Simulation summary

1. orthorhombic CuTe2 (copper ditelluride) (Pnnm): r2SCAN meta-GGA resistivity at 300 K 34 μΩ cm
2. trigonal TeSbBr (P3m1): PBE0 calculated smallest direct gap 1.980 eV
3. trigonal Cd3Zn5S5Se3 (P3m1): GGA-PBEsol formation energy -0.7 eV/atom
4. C49 zirconium disilicide, under 12 GPa pressure: GGA-PBEsol lowest optical phonon at the zone centre (negative if imaginary) 179.2 cm⁻¹